First-principles data

clean Si(001)-2×1, strained by +3.0% in its plane, reaction In (adatom) + Si (top layer) → In (top layer) + Si (adatom) (incorporation of an adatom), 2.51 nm² cell by rev-vdW-DF2//r²SCAN+rVV10 (remark: not checked against measurements; a bare dimer is flat rather than buckled in some state; its electronic state is in doubt; on this stretched face a flat dimer may be lower) => incorporation energy (negative if favourable) 0.63 eV
one W atom on a free-standing graphene membrane from which one C atom has been removed by r²SCAN+rVV10 (remark: this method missed its lab check) => binding energy at the most stable site, relative to the free atom (positive = bound) 8.42 eV, energy at the penetration transition state, referenced to the free atom -4.20 eV, most favorable site energy measured from bulk tungsten -0.06 eV, ETS for penetration vs. bulk W 4.15 eV, ΔE at the most stable site, relative to an adatom on the defect-free sheet -7.83 eV, transition-state energy for passing through the sheet, relative to an adatom on the pristine sheet -3.61 eV
amorphous-phase Al2O3 with a clean, unfunctionalized surface, etch step HCl(g) → Cl (on 1 Al) + H (on 1 O) (HCl splitting its H-Cl bond, starting over Al and O), computational cell spanning 1.11 nm² in the surface plane by RPBE//r²SCAN+rVV10 (remark: not checked against measurements; one patch of a glass that a learned potential made) => E_ads of the reactant (negative if bound) 0.02 eV, E_rxn (product minus isolated reactants) -1.88 eV
substitutional nitrogen impurity (N_O) in amorphous InGaZnO4, O site with Ga–O = 1.92 Å and Zn–O = 1.94, 1.99, 2.06 Å before defect formation by r2SCAN (remark: a learned potential made the glass; not checked against measurements, and a related check on crystals missed; one site in one model) => reaction energy for filling the oxygen vacancy with ½N2 (charge state 0 → -1, Fermi level at the CBM, negative if favorable) -0.40 eV, reaction energy for filling the oxygen vacancy with ½N2 (charge state +2 → -1, Fermi level at the CBM, negative if favorable) -0.52 eV
hydrogen-terminated silicon (110) with one hydrogen atom on each outermost silicon atom, C atom (in C5H9O2; bonded to H, O and 2 C) of reacted acetylacetone (enol) (turned into C5H9O2 (with H from the slab, on Si)), adsorbate coverage of 0.80 per nm² by r²SCAN+rVV10 (remark: other products may be lower) => bond length d(C-H) 1.10 Å, bond length d(C-O) 1.46 Å, C-C bond length (min) 1.50 Å, longest C–C bond length 1.52 Å, height h above the top non-H atom of the adsorbate-free slab 2.6 Å
H-covered Si(001)-2×1, reaction Ge2H6(g) + H* → GeH3* + GeH4(g) (exchange with a surface group; the molecule's Ge atom gives one of its own H atoms to the leaving group, and takes the surface's) at a surface Ge atom next to Ge, 2.36 nm² cell by transition-state theory on HSE06-D3(BJ)//r²SCAN+rVV10 (remark: not checked against measurements) => log10 of the gas-surface reaction rate in s⁻¹ per free site at a reactant gas pressure of 1 Torr and 400 °C -5.8, log10 of the gas-surface reaction rate in s⁻¹ per free site at a reactant gas pressure of 1 Torr and 600 °C -3.7, log10 of the gas-surface reaction rate in s⁻¹ per free site at a reactant gas pressure of 1 Torr and 800 °C -2.3, log10 of the gas-surface reaction rate in s⁻¹ per free site at a reactant gas pressure of 1 Torr and 1000 °C -1.3, log10 k_ads→TS (k in s⁻¹) at 400 °C 1.5, log10 k_ads→TS (k in s⁻¹) at 600 °C 4.3
interstitial H in a non-crystalline In-Ga-Zn mixed oxide (In:Ga:Zn = 2:1:2 by moles of metal), 161-atom model no. 4 by HISS (remark: a learned potential made the glass; not checked against measurements; corrected for the glass's own relaxation) => thermodynamic transition level (+1/-1) below EC (most favorable site per charge state, only hydride configurations at q = -1) -0.88 eV, depth of the thermodynamic transition level ε(+1/-1) below the CBM, using the most stable site for each charge -0.46 eV
TiO2:Al,H (rutile, 1 Al_Ti + 1 H_i in 8 f.u.), (110) film strained to lattice-match RuO2, minimum-energy configuration among those sampled, P1 space group by r²SCAN+rVV10 (remark: not checked against measurements) => fractional contribution of oxygen to the valence band edge 0.99, fractional contribution of titanium to the conduction band edge 0.94, fractional contribution of oxygen to the conduction band edge 0.06
bare (100) face of W, one impact of a neutral 25 eV He atom, normal impact, in-plane distance from the aim point 1.87 Å for outermost-layer W and 0.60 Å for W at depth 1.5 Å, sample at 0 K, depths referenced to the topmost host atom, negative outward by r²SCAN molecular dynamics (remark: one trajectory, not a mean) => instantaneous penetration depth of the projectile at 0.4 fs -2.97 Å, instantaneous penetration depth of the projectile at 2.3 fs -2.32 Å, instantaneous penetration depth of the projectile at 4.1 fs -1.67 Å, instantaneous penetration depth of the projectile at 6.1 fs -1.02 Å, instantaneous penetration depth of the projectile at 8 fs -0.37 Å, instantaneous penetration depth of the projectile at 10.1 fs 0.27 Å
sublimation 1/2 Al2(C7H10F6NO2)2(Me)4(s) → AlC9F6H16NO2(g) (C7H10F6NO2 has SMILES COCCNCC([O-])(C(F)(F)F)C(F)(F)F), molecular solid, space group: P21/c, formula units per primitive cell: 2, packing: hypothetical, from the In analog by r²SCAN+rVV10//rev-vdW-DF2 (remark: the same calculation in rev-vdW-DF2 missed its lab check on differences between like compounds) => electronic energy change on sublimation (no vibrational terms) 123.2 kJ/mol, sublimation enthalpy ΔH_sub at 298 K 116.3 kJ/mol
the gas-phase protolysis TiF4 + CH3CH(CH3)OH → Ti(CH3CH(CH3)O)F3 + HF by ωB97M-V//ωB97X-D3(BJ) => κ_Eckart (highest TS, 100 °C) 1.2, κ_Eckart (highest TS, 200 °C) 1.1, κ_Eckart (highest TS, 300 °C) 1.1, κ_Eckart (highest TS, 400 °C) 1.1
pseudomorphic Zn on TiN(111) with a full monolayer of O on the next N sites by r²SCAN+rVV10 (remark: this method missed its lab check on wetting; an idealized termination) => differential formation energy per atom of monolayer 1, unstrained bulk metal reference (wetting if negative) 0.38 eV, incremental formation energy per atom of layer 2 vs. unstrained bulk metal 0.19 eV, incremental formation energy per atom of layer 3 vs. unstrained bulk metal 0.10 eV, formation energy of the first monolayer per unit area, from the bulk metal and the bare substrate 0.80 J/m^2, Eb(1 ML) = (E_slab + N E_atom − EML/slab)/N 1.30 eV
BPSG with an atomic ratio B:P:Si = 3:2:14 (modeled as Si28B6P4O75), reaction B-O + NH3 → B-NH2 + H-O of one molecule with one B-O bond, for cleavage of one typical 1.35 Å bond between the B under attack (bound to 3 O) and the departing O (bound to 1 B and 1 Si, bond angle 149°) by r²SCAN on r²SCAN+rVV10 geometries (remark: not checked against measurements; the glass is a bond-switching model; other bonds change too) => encounter complex energy relative to the infinitely separated molecule and glass -0.53 eV
Ag_5 on the α-cristobalite SiO2(101) surface, surface F concentration 4.9 nm⁻², lowest-energy isomer identified, without surface reaction by rev-vdW-DF2 (remark: the same calculation in r2SCAN+rVV10 missed its lab check; the program warned about an electronic state) => Eb/n relative to isolated adatoms (positive = attractive) 1.22 eV, detachment energy of one atom to an isolated adatom 1.56 eV, excess energy per atom relative to the bulk metal 1.40 eV, binding energy per atom relative to free atoms (positive = bound) 1.37 eV, ΔE of fission into supported clusters of size 3 and 2 1.77 eV
amorphous TiO2 with 4.1×10¹⁴ OH/cm², reaction O-H* + MoF6 → O-MoF5* + HF (with that O pulled off the surface in the product's settled form), 1.46 nm² supercell, gas pressure 10 Pa by transition-state theory on HSE06-D3(BJ)//r²SCAN+rVV10 (remark: r2SCAN+rVV10 missed its lab check on sticking probabilities; a higher saddle may lie on the way; an unconfirmed saddle; one patch of a glass that a learned potential made; with estimated vibrations) => activation energy of the reaction from the adsorbed state, from the local Arrhenius slope at 250 °C 0.58 eV, log10 k_fwd (k_fwd in s⁻¹, adsorbed reactant) at 250 °C 8.6, log kb (base 10, backward reaction, s⁻¹) at 250 °C 10.6, log10 of the reaction probability at 250 °C -2.5
Sn3Ti2 (Cmce), r²SCAN geometry, a < c < b setting by r2SCAN => ballistic-limit conductance per cross-sectional area, current crossing the (111) plane 0.238 ×10¹⁵ S/m²